Computed values

## an adlayer of atomic O on Mo/N-terminated β-Mo2N(001), 1.08 nm² cell
rev-vdW-DF2 results
remark: not checked against measurements
mean formation energy per adsorbate (14.8 per nm², against O2(g)): -2.78 eV
mean formation energy per adsorbate (16.7 per nm², against O2(g)): -2.72 eV

## F-loss channel forming IrFCl2⁻ in DEA to gaseous IrF2Cl2
ωB97M-V//ωB97X-D3(BJ) results
remark: not checked against measurements
thermochemical threshold energy at 0 K: -0.15 eV

## the reaction CH3CH2CH* → CH3CH2C* + H* on Ni-terminated δ-Ni2Si(100) (axes b < a < c)
optB88-vdW//rev-vdW-DF2 results
remark: not checked against measurements
reaction energy (each species adsorbed separately): 0.41 eV

## cristobalite-like GeSe2 in I-42d, vanadium (V, which isn't a vacancy) on Ge's site
HSE06 hybrid DFT results
remark: less sure for a partly filled d or f shell; a charge may not be stable; the host's gap may be too narrow; this method missed its lab check
transition level above valence band (+1/0): 0.08 eV
transition level below conduction band (+1/0): 2.39 eV
transition level above valence band (-1/-3): 2.37 eV
transition level below conduction band (-1/-3): 0.10 eV